Computed values

Rb2TeO3 (P21/c), (100) surface, against: Si
functional: band alignment (HSE06, as a correction to r2SCAN+rVV10)
barrier for electrons from silicon by HSE06 at the most stable face: 4.42 eV
barrier for holes from silicon by HSE06 at the most stable face: -0.47 eV
limiting barrier from silicon by HSE06: -0.47 eV

Cu3SbTe4 (Pmn21, no. 31)
functional: r2SCAN
density: 6.14 g/cm³
energy above competing phases: 23 meV/atom
cohesive energy: 2.99 eV/atom
states at Fermi level: 0.40 per eV per atom

Sc2Zr2Tl4C3 (0001) (P-3m1, no. 164)
functional: r2SCAN
surface energy: 0.22 J/m2

Ni(IO3)2 (P21, no. 4)
functional: r2SCAN+U
bulk modulus: 39 GPa